r²SCAN ΔSCF on r²SCAN+rVV10 geometries run on clean RuAl(110) surface, surface Ru atom (bonded to H, 6 Al and 4 Ru, and to Si of the adsorbate; 0.1 Å above the adsorbate-free surface's top heavy atom; one of 2 alike) beside reacted SiH3(NMe2) (split into C2H7NSi (on Al and Ru) and 2 × H (on Ru)), adsorbed at an areal density of 1.00/nm² (remark: its lab check passed, but had no case like this; other products may be lower) finished: core-level Ru 3d5/2 binding-energy shift (relative to the substrate's own line) = 0.28 eV, initial-state part of the Ru 3d5/2 shift (relative to the substrate's own line) = 0.20 eV, final-state (screening) part of the Ru 3d5/2 shift (relative to the substrate's own line) = 0.08 eV